Relaxed structures from a DFT study of the etch step (*N)(*O)2Si(NH2) + HF(g) + HF(g) → (*O)2SiF(NH2) + *NH + HF(g) (HF breaking the Si-N back bond, with a second HF as the proton's relay) on amorphous Si2N2O with 1.7 NH2, 3.4 OH and 3.4 NH per nm²

They can include metastable forms, forms that only their symmetry keeps from distorting, and reference structures, such as a clean host or a free molecule. Many lattices were held, and may come from another functional. Learned potentials proposed many of the starting structures, and made any amorphous part.

A slab (2 F, 26 H, 38 N, 18 O and 35 Si atoms), relaxed in r2SCAN+rVV10 with the first 43 atoms held:
119
Lattice="10.922 0 0 0.0679 10.7905 0 0 0 27.5" pbc="T T F"
H 0.708 9.594 6
H 10.115 7.177 6.79
N 0.896 10.101 6.853
H 7.609 5.787 6.981
H 4.85 7.588 7.139
H 3.106 3.447 7.18
H 0.412 4.178 7.151
H 6.426 8.573 7.28
H 3.903 5.499 7.486
H 7.761 3.693 7.649
O 9.733 1.228 7.785
H 4.053 0.94 7.923
N 7.094 8.241 7.956
Si 10.594 10.637 7.956
N 2.712 3.195 8.079
Si 4.576 6.609 8.206
Si 7.427 6.565 8.23
Si 10.137 7.73 8.165
N 9.49 9.339 8.226
N 7.232 0.273 8.261
Si 1.631 9.395 8.302
H 3.095 9.39 8.338
N 7.762 3.069 8.437
Si 1.142 3.917 8.402
H 6.286 0.528 8.525
Si 8.35 1.501 8.583
N 0.922 7.84 8.628
Si 3.59 1.934 8.909
Si 7.85 9.495 8.861
N 6.018 6.035 9.082
N 8.939 6.819 9.06
N 0.775 10.541 9.269
N 3.588 7.161 9.469
O 0.424 2.97 9.571
N 1.164 5.246 9.554
Si 1.85 6.815 9.665
O 4.874 2.335 9.835
O 2.588 1.441 10.069
Si 8.107 3.356 10.133
N 8.503 1.684 10.305
N 9.365 4.446 10.44
Si 9.002 6.091 10.548
Si 0.161 4.258 10.594
Si 1.462 0.437 10.605
N 7.653 9.645 10.604
Si 6.161 5.458 10.727
N 6.682 3.822 10.954
Si 7.764 0.525 11.237
Si 3.831 7.159 11.186
O 2.458 10.024 11.248
Si 5.566 2.558 11.301
O 10.342 6.601 11.286
N 2.1 7.248 11.348
N 7.522 6.302 11.382
O 4.781 5.861 11.49
N 0.453 1.04 11.895
N 6.257 1.081 11.93
O 4.392 8.352 12.138
Si 1.805 8.78 12.053
N 0.134 9.107 12.063
N 0.43 4.022 12.329
Si 7.961 9.202 12.315
O 4.657 3.325 12.403
Si 10.424 7.638 12.543
N 8.798 10.723 12.516
Si 10.463 10.614 12.669
Si 0.854 2.421 12.875
Si 7.998 6.407 13.025
N 8.826 7.906 12.964
Si 5.925 0.159 13.414
N 2.475 2.239 13.355
N 6.632 9.318 13.403
Si 3.715 3.354 13.697
Si 10.748 5.078 13.717
N 0.365 6.745 13.699
N 2.302 8.697 13.703
Si 3.984 8.965 13.651
N 4.311 10.673 13.718
N 8.987 5.16 13.773
O 3.23 4.796 14.234
N 6.833 6.433 14.245
O 10.918 2.155 14.268
O 10.694 10.476 14.297
Si 3.243 1.085 14.404
O 6.631 1.008 14.62
Si 6.445 8.082 14.698
O 6.748 3.732 14.843
Si 1.349 7.717 14.761
N 4.776 8.219 14.947
N 4.373 2.361 14.987
Si 7.681 5.063 14.976
Si 0.323 0.866 15.224
N 0.619 4.576 15.172
Si 6.09 2.338 15.375
H 4.25 7.492 15.427
N 2.004 0.638 15.49
H 0.349 3.669 15.527
Si 2.224 5.085 15.516
H 10.701 9.089 15.511
N 2.333 6.752 15.774
O 0.454 8.501 15.879
O 7.372 8.469 15.985
H 2.216 0.001 16.251
H 7.789 7.701 16.404
N 8.252 5.369 16.545
H 3.875 2.198 16.575
H 9.558 0.964 16.685
O 10.521 0.983 16.663
H 9.251 5.384 16.697
H 2.186 7.001 16.747
O 2.79 4.464 16.922
N 6.511 2.14 17.007
H 4.334 4.803 17.144
H 2.754 3.526 17.194
F 5.284 4.951 17.203
H 7.754 5.005 17.345
H 6.372 1.222 17.41
F 3.542 2.083 17.487
H 6.212 2.853 17.658

A slab (2 F, 26 H, 38 N, 18 O and 35 Si atoms), relaxed in r2SCAN+rVV10 with the first 43 atoms held:
119
Lattice="10.922 0 0 0.0679 10.7905 0 0 0 27.5" pbc="T T F"
H 0.708 9.594 6
H 10.115 7.177 6.79
N 0.896 10.101 6.853
H 7.609 5.787 6.981
H 4.85 7.588 7.139
H 3.106 3.447 7.18
H 0.412 4.178 7.151
H 6.426 8.573 7.28
H 3.903 5.499 7.486
H 7.761 3.693 7.649
O 9.733 1.228 7.785
H 4.053 0.94 7.923
N 7.094 8.241 7.956
Si 10.594 10.637 7.956
N 2.712 3.195 8.079
Si 4.576 6.609 8.206
Si 7.427 6.565 8.23
Si 10.137 7.73 8.165
N 9.49 9.339 8.226
N 7.232 0.273 8.261
Si 1.631 9.395 8.302
H 3.095 9.39 8.338
N 7.762 3.069 8.437
Si 1.142 3.917 8.402
H 6.286 0.528 8.525
Si 8.35 1.501 8.583
N 0.922 7.84 8.628
Si 3.59 1.934 8.909
Si 7.85 9.495 8.861
N 6.018 6.035 9.082
N 8.939 6.819 9.06
N 0.775 10.541 9.269
N 3.588 7.161 9.469
O 0.424 2.97 9.571
N 1.164 5.246 9.554
Si 1.85 6.815 9.665
O 4.874 2.335 9.835
O 2.588 1.441 10.069
Si 8.107 3.356 10.133
N 8.503 1.684 10.305
N 9.365 4.446 10.44
Si 9.002 6.091 10.548
Si 0.161 4.258 10.594
Si 1.458 0.438 10.606
N 7.664 9.642 10.606
Si 6.164 5.463 10.731
N 6.684 3.822 10.953
Si 7.776 0.518 11.236
Si 3.832 7.162 11.187
Si 5.588 2.541 11.282
O 10.341 6.603 11.285
N 2.102 7.25 11.348
O 2.455 10.032 11.26
N 7.523 6.302 11.396
O 4.779 5.858 11.492
N 0.439 1.038 11.889
N 6.264 1.07 11.917
O 4.396 8.36 12.133
Si 1.804 8.779 12.058
N 0.134 9.105 12.058
N 0.422 4.022 12.324
Si 7.962 9.204 12.323
O 4.665 3.278 12.388
Si 10.426 7.637 12.546
N 8.8 10.726 12.525
Si 10.465 10.606 12.674
Si 0.81 2.421 12.871
Si 7.999 6.417 13.048
N 8.83 7.913 12.968
N 2.445 2.234 13.338
Si 5.92 0.167 13.405
N 6.634 9.335 13.412
Si 3.647 3.394 13.593
Si 3.984 8.967 13.647
Si 10.742 5.078 13.73
N 0.37 6.745 13.7
N 2.305 8.695 13.707
N 4.301 10.697 13.714
N 8.985 5.162 13.776
O 3.181 4.831 14.111
O 10.889 2.146 14.262
N 6.873 6.469 14.304
O 10.71 10.462 14.3
Si 3.188 1.07 14.381
O 6.56 1.067 14.606
Si 6.444 8.119 14.739
O 6.74 3.748 14.849
Si 1.373 7.687 14.773
N 4.769 8.235 14.94
N 4.318 2.44 14.992
Si 7.705 5.065 15.012
N 0.636 4.56 15.145
Si 0.298 0.871 15.23
Si 6.088 2.381 15.415
N 1.991 0.645 15.501
Si 2.246 5.038 15.491
H 4.26 7.53 15.468
H 10.719 9.042 15.558
H 0.259 3.791 15.679
H 3.814 2.844 15.811
N 2.367 6.708 15.769
O 0.507 8.486 15.905
O 7.354 8.627 15.994
H 2.251 10.695 16.169
N 8.33 5.084 16.572
H 9.54 1 16.697
O 10.502 0.97 16.668
O 2.817 4.131 16.699
H 2.262 6.963 16.747
H 8.988 5.808 16.825
H 7.112 8.118 16.786
N 6.382 2.103 17.043
H 3.742 4.39 17.044
F 5.183 4.605 17.266
H 7.706 4.873 17.34
H 5.497 5.868 17.326
F 5.754 6.858 17.332
H 6.366 1.16 17.398
H 6.091 2.801 17.714

A slab (2 F, 26 H, 38 N, 18 O and 35 Si atoms), relaxed in r2SCAN+rVV10 with the first 43 atoms held:
119
Lattice="10.922 0 0 0.0679 10.7905 0 0 0 27.5" pbc="T T F"
H 0.708 9.594 6
H 10.115 7.177 6.79
N 0.896 10.101 6.853
H 7.609 5.787 6.981
H 4.85 7.588 7.139
H 3.106 3.447 7.18
H 0.412 4.178 7.151
H 6.426 8.573 7.28
H 3.903 5.499 7.486
H 7.761 3.693 7.649
O 9.733 1.228 7.785
H 4.053 0.94 7.923
N 7.094 8.241 7.956
Si 10.594 10.637 7.956
N 2.712 3.195 8.079
Si 4.576 6.609 8.206
Si 7.427 6.565 8.23
Si 10.137 7.73 8.165
N 9.49 9.339 8.226
N 7.232 0.273 8.261
Si 1.631 9.395 8.302
H 3.095 9.39 8.338
N 7.762 3.069 8.437
Si 1.142 3.917 8.402
H 6.286 0.528 8.525
Si 8.35 1.501 8.583
N 0.922 7.84 8.628
Si 3.59 1.934 8.909
Si 7.85 9.495 8.861
N 6.018 6.035 9.082
N 8.939 6.819 9.06
N 0.775 10.541 9.269
N 3.588 7.161 9.469
O 0.424 2.97 9.571
N 1.164 5.246 9.554
Si 1.85 6.815 9.665
O 4.874 2.335 9.835
O 2.588 1.441 10.069
Si 8.107 3.356 10.133
N 8.503 1.684 10.305
N 9.365 4.446 10.44
Si 9.002 6.091 10.548
Si 0.161 4.258 10.594
Si 1.459 0.435 10.606
N 7.658 9.648 10.604
Si 6.171 5.47 10.732
N 6.684 3.825 10.948
Si 7.779 0.52 11.24
Si 3.833 7.16 11.188
Si 5.591 2.552 11.277
O 10.344 6.612 11.278
N 2.104 7.247 11.349
O 2.451 10.026 11.263
N 7.525 6.306 11.39
O 4.78 5.857 11.49
N 0.44 1.033 11.893
N 6.269 1.086 11.927
O 4.395 8.35 12.149
Si 1.799 8.772 12.06
N 0.131 9.099 12.066
N 0.416 4.02 12.324
Si 7.958 9.192 12.314
O 4.657 3.294 12.373
N 8.798 10.718 12.527
Si 10.41 7.631 12.553
Si 10.463 10.599 12.674
Si 0.805 2.424 12.864
N 8.814 7.902 12.97
Si 8.006 6.368 13.058
N 2.443 2.243 13.337
Si 5.916 0.169 13.394
N 6.617 9.344 13.39
Si 3.645 3.402 13.579
Si 10.675 5.084 13.722
N 0.367 6.744 13.703
N 2.306 8.692 13.712
Si 3.983 8.978 13.651
N 4.295 10.707 13.697
N 8.958 5.161 13.782
O 3.166 4.826 14.122
N 6.813 6.497 14.239
O 10.906 2.143 14.272
O 10.71 10.46 14.305
Si 3.194 1.08 14.37
O 6.551 1.018 14.641
Si 6.443 8.126 14.699
O 6.87 3.689 14.783
Si 1.365 7.686 14.766
N 4.345 2.454 14.968
N 4.775 8.292 14.981
Si 0.311 0.864 15.229
N 0.588 4.57 15.151
Si 7.49 5.183 15.211
Si 6.133 2.391 15.367
H 4.266 7.542 15.447
N 2.006 0.651 15.501
Si 2.2 5.041 15.469
H 10.758 9.08 15.533
H 0.3 3.695 15.564
H 3.867 2.856 15.8
N 2.352 6.7 15.777
O 0.511 8.494 15.904
O 7.362 8.528 15.992
H 2.27 10.687 16.153
H 9.617 5.388 16.304
H 7.974 7.83 16.267
F 6.197 5.351 16.425
N 8.623 5.479 16.454
H 9.553 0.883 16.695
O 10.513 0.954 16.67
O 2.759 4.103 16.683
H 2.213 6.955 16.751
N 6.364 2.242 17.028
H 3.351 4.544 17.328
H 8.36 5.415 17.425
H 6.169 1.389 17.527
H 5.215 5.5 17.49
H 6.419 3.047 17.631
F 4.507 5.467 18.147

A slab (2 F, 26 H, 38 N, 18 O and 35 Si atoms), relaxed in r2SCAN+rVV10 with the first 43 atoms held:
119
Lattice="10.922 0 0 0.0679 10.7905 0 0 0 27.5" pbc="T T F"
H 0.708 9.594 6
H 10.115 7.177 6.79
N 0.896 10.101 6.853
H 7.609 5.787 6.981
H 4.85 7.588 7.139
H 3.106 3.447 7.18
H 0.412 4.178 7.151
H 6.426 8.573 7.28
H 3.903 5.499 7.486
H 7.761 3.693 7.649
O 9.733 1.228 7.785
H 4.053 0.94 7.923
N 7.094 8.241 7.956
Si 10.594 10.637 7.956
N 2.712 3.195 8.079
Si 4.576 6.609 8.206
Si 7.427 6.565 8.23
Si 10.137 7.73 8.165
N 9.49 9.339 8.226
N 7.232 0.273 8.261
Si 1.631 9.395 8.302
H 3.095 9.39 8.338
N 7.762 3.069 8.437
Si 1.142 3.917 8.402
H 6.286 0.528 8.525
Si 8.35 1.501 8.583
N 0.922 7.84 8.628
Si 3.59 1.934 8.909
Si 7.85 9.495 8.861
N 6.018 6.035 9.082
N 8.939 6.819 9.06
N 0.775 10.541 9.269
N 3.588 7.161 9.469
O 0.424 2.97 9.571
N 1.164 5.246 9.554
Si 1.85 6.815 9.665
O 4.874 2.335 9.835
O 2.588 1.441 10.069
Si 8.107 3.356 10.133
N 8.503 1.684 10.305
N 9.365 4.446 10.44
Si 9.002 6.091 10.548
Si 0.161 4.258 10.594
Si 1.463 0.434 10.605
N 7.666 9.631 10.604
Si 6.16 5.455 10.727
N 6.68 3.817 10.954
Si 7.763 0.513 11.222
Si 3.833 7.157 11.187
Si 5.585 2.532 11.292
O 10.338 6.607 11.289
N 2.103 7.249 11.349
O 2.459 10.023 11.253
N 7.519 6.3 11.386
O 4.773 5.846 11.489
N 0.459 1.04 11.898
N 6.237 1.035 11.867
O 4.403 8.347 12.141
Si 1.806 8.779 12.06
N 0.136 9.112 12.072
N 0.446 4.021 12.32
Si 7.955 9.216 12.33
O 4.705 3.249 12.457
Si 10.418 7.645 12.547
N 8.798 10.734 12.512
Si 10.46 10.618 12.674
Si 0.848 2.421 12.876
Si 7.998 6.412 13.03
N 8.82 7.915 12.966
Si 5.905 0.208 13.407
N 2.468 2.227 13.394
N 6.631 9.357 13.43
Si 3.71 3.34 13.688
Si 10.753 5.082 13.699
N 9.002 5.169 13.748
N 0.371 6.75 13.693
N 2.31 8.693 13.709
Si 3.993 8.96 13.654
N 4.29 10.68 13.734
O 3.243 4.777 14.226
O 10.9 2.162 14.257
N 6.87 6.445 14.284
O 10.682 10.48 14.306
Si 3.188 1.041 14.442
O 6.507 1.211 14.495
Si 6.452 8.1 14.714
Si 1.362 7.699 14.764
O 6.87 3.708 14.942
N 4.779 8.21 14.948
Si 7.747 5.064 14.999
N 4.321 2.362 15.103
N 0.615 4.574 15.142
Si 0.264 0.889 15.241
H 4.278 7.459 15.42
N 1.951 0.629 15.537
Si 2.216 5.051 15.511
H 10.738 9.097 15.503
Si 6.157 2.378 15.646
H 0.315 3.704 15.556
N 2.336 6.717 15.773
H 3.798 2.765 15.896
O 0.476 8.499 15.881
O 7.37 8.536 15.996
H 2.188 10.674 16.206
H 7.704 7.785 16.506
O 10.415 1.039 16.647
H 9.455 1.186 16.638
N 8.351 5.374 16.559
H 7.145 0.508 16.702
H 9.322 5.643 16.652
H 2.259 6.997 16.745
O 2.657 4.16 16.807
N 6.985 1.492 16.874
F 5.552 3.427 16.963
H 5.349 4.88 16.999
F 5.014 5.781 17.084
H 3.4 4.533 17.302
H 8.058 4.798 17.335
H 6.822 1.685 17.85

A slab (2 F, 26 H, 38 N, 18 O and 35 Si atoms), relaxed in r2SCAN+rVV10 with the first 43 atoms held:
119
Lattice="10.922 0 0 0.0679 10.7905 0 0 0 27.5" pbc="T T F"
H 0.708 9.594 6
H 10.115 7.177 6.79
N 0.896 10.101 6.853
H 7.609 5.787 6.981
H 4.85 7.588 7.139
H 3.106 3.447 7.18
H 0.412 4.178 7.151
H 6.426 8.573 7.28
H 3.903 5.499 7.486
H 7.761 3.693 7.649
O 9.733 1.228 7.785
H 4.053 0.94 7.923
N 7.094 8.241 7.956
Si 10.594 10.637 7.956
N 2.712 3.195 8.079
Si 4.576 6.609 8.206
Si 7.427 6.565 8.23
Si 10.137 7.73 8.165
N 9.49 9.339 8.226
N 7.232 0.273 8.261
Si 1.631 9.395 8.302
H 3.095 9.39 8.338
N 7.762 3.069 8.437
Si 1.142 3.917 8.402
H 6.286 0.528 8.525
Si 8.35 1.501 8.583
N 0.922 7.84 8.628
Si 3.59 1.934 8.909
Si 7.85 9.495 8.861
N 6.018 6.035 9.082
N 8.939 6.819 9.06
N 0.775 10.541 9.269
N 3.588 7.161 9.469
O 0.424 2.97 9.571
N 1.164 5.246 9.554
Si 1.85 6.815 9.665
O 4.874 2.335 9.835
O 2.588 1.441 10.069
Si 8.107 3.356 10.133
N 8.503 1.684 10.305
N 9.365 4.446 10.44
Si 9.002 6.091 10.548
Si 0.161 4.258 10.594
Si 1.461 0.434 10.606
N 7.663 9.641 10.609
Si 6.159 5.456 10.726
N 6.683 3.82 10.951
Si 7.771 0.52 11.237
Si 3.832 7.162 11.188
Si 5.581 2.545 11.291
O 10.335 6.61 11.29
N 2.101 7.251 11.348
O 2.453 10.024 11.259
N 7.519 6.295 11.392
O 4.778 5.856 11.491
N 0.444 1.038 11.884
N 6.258 1.069 11.912
O 4.406 8.349 12.14
Si 1.804 8.777 12.065
N 0.135 9.11 12.094
N 0.438 4.028 12.316
Si 7.958 9.213 12.333
O 4.686 3.297 12.413
N 8.801 10.729 12.525
Si 10.417 7.64 12.556
Si 10.465 10.622 12.692
Si 0.846 2.421 12.851
Si 7.992 6.401 13.036
N 8.817 7.905 12.971
N 2.468 2.23 13.327
Si 5.904 0.203 13.422
N 6.633 9.358 13.431
Si 3.697 3.355 13.655
Si 10.757 5.067 13.71
N 0.365 6.738 13.701
N 2.316 8.679 13.71
Si 3.994 8.966 13.653
N 4.293 10.684 13.721
N 8.989 5.143 13.77
O 10.9 2.181 14.227
O 3.216 4.794 14.194
N 6.883 6.459 14.309
O 10.697 10.507 14.324
Si 3.204 1.076 14.407
O 6.524 1.14 14.584
Si 6.458 8.118 14.726
Si 1.366 7.691 14.768
N 4.34 2.384 15.005
N 4.784 8.223 14.952
Si 7.788 5.129 15.062
Si 0.288 0.935 15.245
O 6.733 3.866 15.222
N 0.61 4.571 15.163
H 4.274 7.48 15.427
N 1.976 0.662 15.506
Si 2.224 5.042 15.51
H 10.789 9.146 15.476
H 0.322 3.692 15.57
Si 6.339 2.304 15.731
H 3.854 2.744 15.837
N 2.337 6.711 15.784
O 0.476 8.5 15.87
O 7.363 8.55 16.014
H 5.588 4.815 16.131
H 2.231 10.748 16.213
H 7.838 7.817 16.432
H 7.753 0.674 16.553
O 10.46 1.151 16.639
H 9.509 1.456 16.579
N 7.74 1.688 16.645
N 8.474 5.507 16.568
H 9.474 5.655 16.613
F 5.146 5.445 16.689
O 2.689 4.148 16.792
H 2.203 6.974 16.756
F 5.509 2.662 17.113
H 3.53 4.425 17.186
H 8.121 5.098 17.421
H 7.675 1.888 17.638

A slab (2 F, 26 H, 38 N, 18 O and 35 Si atoms), relaxed in r2SCAN+rVV10 with the first 43 atoms held:
119
Lattice="10.922 0 0 0.0679 10.7905 0 0 0 27.5" pbc="T T F"
H 0.708 9.594 6
H 10.115 7.177 6.79
N 0.896 10.101 6.853
H 7.609 5.787 6.981
H 4.85 7.588 7.139
H 3.106 3.447 7.18
H 0.412 4.178 7.151
H 6.426 8.573 7.28
H 3.903 5.499 7.486
H 7.761 3.693 7.649
O 9.733 1.228 7.785
H 4.053 0.94 7.923
N 7.094 8.241 7.956
Si 10.594 10.637 7.956
N 2.712 3.195 8.079
Si 4.576 6.609 8.206
Si 7.427 6.565 8.23
Si 10.137 7.73 8.165
N 9.49 9.339 8.226
N 7.232 0.273 8.261
Si 1.631 9.395 8.302
H 3.095 9.39 8.338
N 7.762 3.069 8.437
Si 1.142 3.917 8.402
H 6.286 0.528 8.525
Si 8.35 1.501 8.583
N 0.922 7.84 8.628
Si 3.59 1.934 8.909
Si 7.85 9.495 8.861
N 6.018 6.035 9.082
N 8.939 6.819 9.06
N 0.775 10.541 9.269
N 3.588 7.161 9.469
O 0.424 2.97 9.571
N 1.164 5.246 9.554
Si 1.85 6.815 9.665
O 4.874 2.335 9.835
O 2.588 1.441 10.069
Si 8.107 3.356 10.133
N 8.503 1.684 10.305
N 9.365 4.446 10.44
Si 9.002 6.091 10.548
Si 0.161 4.258 10.594
Si 1.45 0.445 10.606
N 7.649 9.656 10.617
Si 6.157 5.46 10.726
N 6.687 3.827 10.951
Si 3.837 7.182 11.183
Si 7.766 0.539 11.261
Si 5.564 2.57 11.297
O 10.327 6.619 11.299
N 2.106 7.265 11.345
O 2.439 10.041 11.273
N 7.52 6.294 11.398
O 4.793 5.89 11.498
N 0.394 1.037 11.861
N 6.285 1.13 11.993
O 4.425 8.377 12.117
Si 1.801 8.786 12.071
N 0.127 9.11 12.113
O 4.604 3.388 12.297
N 0.442 4.031 12.309
Si 7.953 9.21 12.336
N 8.79 10.725 12.542
Si 10.409 7.641 12.573
Si 10.455 10.623 12.7
Si 0.829 2.41 12.823
Si 7.994 6.376 13.039
N 8.8 7.896 12.994
N 2.456 2.204 13.186
Si 5.946 0.224 13.491
N 6.647 9.352 13.453
Si 3.635 3.382 13.566
Si 4.029 8.989 13.631
Si 10.816 5.083 13.691
N 0.399 6.754 13.695
N 2.349 8.693 13.703
N 4.339 10.695 13.722
N 9.059 5.18 13.754
O 3.152 4.832 14.098
O 10.929 2.182 14.236
Si 3.23 1.123 14.33
N 6.888 6.378 14.348
O 10.693 10.522 14.333
O 6.644 1.03 14.736
Si 6.487 8.111 14.735
N 4.301 2.419 14.814
Si 1.4 7.709 14.76
N 4.812 8.205 14.924
Si 7.966 5.118 15.099
Si 0.363 0.927 15.236
N 0.627 4.587 15.168
O 7.262 3.656 15.259
H 5.544 5.726 15.311
N 2.038 0.647 15.428
H 0.367 3.68 15.531
Si 2.253 5.053 15.476
H 4.249 7.55 15.464
H 10.833 9.174 15.465
Si 6.849 2.189 15.832
H 4.167 2.733 15.765
N 2.366 6.723 15.774
O 0.499 8.509 15.86
O 7.395 8.489 16.035
F 5.207 5.485 16.177
H 2.33 10.77 16.158
H 7.927 7.747 16.374
N 8.624 5.703 16.562
H 9.635 5.785 16.59
O 10.661 1.108 16.69
H 9.679 1.33 16.71
H 2.203 6.96 16.748
H 7.948 0.461 16.831
N 8.067 1.474 16.844
O 2.752 4.178 16.757
F 5.732 2.482 16.952
H 3.641 4.404 17.056
H 8.27 5.364 17.446
H 8.002 1.768 17.813

A slab (2 F, 26 H, 38 N, 18 O and 35 Si atoms), relaxed in r2SCAN+rVV10 with the first 43 atoms held:
119
Lattice="10.922 0 0 0.0679 10.7905 0 0 0 27.5" pbc="T T F"
H 0.708 9.594 6
H 10.115 7.177 6.79
N 0.896 10.101 6.853
H 7.609 5.787 6.981
H 4.85 7.588 7.139
H 3.106 3.447 7.18
H 0.412 4.178 7.151
H 6.426 8.573 7.28
H 3.903 5.499 7.486
H 7.761 3.693 7.649
O 9.733 1.228 7.785
H 4.053 0.94 7.923
N 7.094 8.241 7.956
Si 10.594 10.637 7.956
N 2.712 3.195 8.079
Si 4.576 6.609 8.206
Si 7.427 6.565 8.23
Si 10.137 7.73 8.165
N 9.49 9.339 8.226
N 7.232 0.273 8.261
Si 1.631 9.395 8.302
H 3.095 9.39 8.338
N 7.762 3.069 8.437
Si 1.142 3.917 8.402
H 6.286 0.528 8.525
Si 8.35 1.501 8.583
N 0.922 7.84 8.628
Si 3.59 1.934 8.909
Si 7.85 9.495 8.861
N 6.018 6.035 9.082
N 8.939 6.819 9.06
N 0.775 10.541 9.269
N 3.588 7.161 9.469
O 0.424 2.97 9.571
N 1.164 5.246 9.554
Si 1.85 6.815 9.665
O 4.874 2.335 9.835
O 2.588 1.441 10.069
Si 8.107 3.356 10.133
N 8.503 1.684 10.305
N 9.365 4.446 10.44
Si 9.002 6.091 10.548
Si 0.161 4.258 10.594
Si 1.451 0.444 10.606
N 7.648 9.655 10.618
Si 6.157 5.46 10.726
N 6.687 3.827 10.952
Si 3.837 7.182 11.183
Si 7.767 0.538 11.261
Si 5.564 2.57 11.297
O 10.327 6.62 11.298
N 2.106 7.266 11.345
O 2.44 10.04 11.273
N 7.52 6.294 11.399
O 4.793 5.89 11.497
N 0.395 1.037 11.862
N 6.285 1.129 11.993
O 4.425 8.377 12.117
Si 1.801 8.786 12.072
N 0.128 9.11 12.117
O 4.608 3.387 12.3
N 0.444 4.031 12.307
Si 7.954 9.209 12.336
N 8.791 10.725 12.542
Si 10.41 7.64 12.574
Si 10.456 10.624 12.703
Si 0.831 2.411 12.821
Si 7.994 6.375 13.039
N 8.801 7.895 12.995
N 2.457 2.204 13.186
Si 5.946 0.224 13.491
N 6.649 9.352 13.455
Si 3.636 3.382 13.568
Si 4.03 8.988 13.632
Si 10.817 5.08 13.69
N 0.4 6.752 13.694
N 2.349 8.693 13.704
N 4.339 10.694 13.725
N 9.06 5.178 13.751
O 3.154 4.832 14.099
O 10.928 2.185 14.231
Si 3.229 1.123 14.332
O 10.689 10.527 14.337
N 6.893 6.377 14.353
O 6.644 1.033 14.734
Si 6.488 8.109 14.737
N 4.3 2.419 14.818
Si 1.4 7.707 14.759
N 4.812 8.201 14.923
Si 7.97 5.114 15.1
Si 0.361 0.935 15.237
N 0.63 4.585 15.165
O 7.257 3.658 15.269
H 5.543 5.725 15.317
N 2.035 0.65 15.429
H 0.362 3.686 15.541
Si 2.254 5.052 15.477
H 4.25 7.543 15.46
H 10.836 9.177 15.456
Si 6.843 2.188 15.836
H 4.157 2.736 15.766
N 2.365 6.722 15.774
O 0.495 8.508 15.855
O 7.395 8.492 16.037
F 5.197 5.489 16.18
H 2.326 10.775 16.16
H 7.895 7.742 16.403
N 8.632 5.682 16.567
H 9.632 5.853 16.562
O 10.658 1.13 16.689
H 9.674 1.343 16.711
H 2.205 6.961 16.748
H 7.949 0.457 16.823
N 8.061 1.47 16.846
O 2.748 4.177 16.759
F 5.726 2.476 16.957
H 3.633 4.407 17.068
H 8.352 5.26 17.441
H 7.99 1.754 17.818

A slab (2 F, 26 H, 38 N, 18 O and 35 Si atoms), relaxed in r2SCAN+rVV10 with the first 43 atoms held:
119
Lattice="10.922 0 0 0.0679 10.7905 0 0 0 27.5" pbc="T T F"
H 0.708 9.594 6
H 10.115 7.177 6.79
N 0.896 10.101 6.853
H 7.609 5.787 6.981
H 4.85 7.588 7.139
H 3.106 3.447 7.18
H 0.412 4.178 7.151
H 6.426 8.573 7.28
H 3.903 5.499 7.486
H 7.761 3.693 7.649
O 9.733 1.228 7.785
H 4.053 0.94 7.923
N 7.094 8.241 7.956
Si 10.594 10.637 7.956
N 2.712 3.195 8.079
Si 4.576 6.609 8.206
Si 7.427 6.565 8.23
Si 10.137 7.73 8.165
N 9.49 9.339 8.226
N 7.232 0.273 8.261
Si 1.631 9.395 8.302
H 3.095 9.39 8.338
N 7.762 3.069 8.437
Si 1.142 3.917 8.402
H 6.286 0.528 8.525
Si 8.35 1.501 8.583
N 0.922 7.84 8.628
Si 3.59 1.934 8.909
Si 7.85 9.495 8.861
N 6.018 6.035 9.082
N 8.939 6.819 9.06
N 0.775 10.541 9.269
N 3.588 7.161 9.469
O 0.424 2.97 9.571
N 1.164 5.246 9.554
Si 1.85 6.815 9.665
O 4.874 2.335 9.835
O 2.588 1.441 10.069
Si 8.107 3.356 10.133
N 8.503 1.684 10.305
N 9.365 4.446 10.44
Si 9.002 6.091 10.548
Si 0.161 4.258 10.594
Si 1.459 0.44 10.608
N 7.65 9.656 10.611
Si 6.161 5.46 10.725
N 6.686 3.826 10.956
Si 3.832 7.165 11.19
Si 7.763 0.538 11.251
Si 5.557 2.572 11.293
O 10.333 6.606 11.294
N 2.104 7.253 11.348
O 2.451 10.026 11.263
N 7.521 6.305 11.383
O 4.791 5.877 11.491
N 0.434 1.042 11.885
N 6.261 1.11 11.954
Si 1.795 8.778 12.06
N 0.125 9.104 12.064
O 4.409 8.339 12.166
O 4.588 3.376 12.3
N 0.409 4.019 12.33
Si 7.96 9.214 12.32
N 8.797 10.73 12.531
Si 10.415 7.639 12.556
Si 10.465 10.615 12.673
Si 0.831 2.417 12.879
Si 7.984 6.411 13.026
N 8.813 7.91 12.975
N 2.449 2.232 13.329
Si 5.922 0.19 13.437
N 6.632 9.341 13.416
Si 3.673 3.377 13.615
Si 3.977 8.999 13.643
Si 10.747 5.077 13.723
N 0.365 6.744 13.699
N 2.309 8.684 13.708
N 4.308 10.694 13.725
N 8.974 5.177 13.79
O 3.186 4.816 14.154
N 6.807 6.444 14.249
O 10.9 2.139 14.274
O 10.732 10.46 14.294
Si 3.249 1.134 14.428
O 6.642 1.025 14.66
Si 6.464 8.106 14.694
N 4.391 2.407 14.847
Si 1.373 7.681 14.771
O 6.822 3.72 14.96
Si 7.698 5.097 15.005
N 4.779 8.301 15.013
Si 0.342 0.859 15.232
N 0.603 4.58 15.169
Si 6.006 2.361 15.336
H 4.263 7.505 15.405
N 2.017 0.685 15.519
H 0.342 3.68 15.547
Si 2.237 5.026 15.508
H 10.771 9.09 15.483
N 2.37 6.709 15.769
O 0.479 8.473 15.884
O 7.379 8.479 15.991
H 4.646 9.486 16.127
H 2.277 0.087 16.298
H 7.809 7.708 16.394
H 9.596 0.516 16.64
O 10.476 0.904 16.649
N 8.237 5.468 16.573
H 2.217 6.953 16.744
F 4.498 10.26 16.723
O 2.674 4.173 16.8
H 9.232 5.475 16.76
N 6.09 2.231 17.08
H 3.582 4.281 17.146
H 5.535 1.446 17.419
H 7.693 5.188 17.379
H 7.029 2.123 17.453
H 5.572 3.51 17.506
F 5.222 4.475 17.66
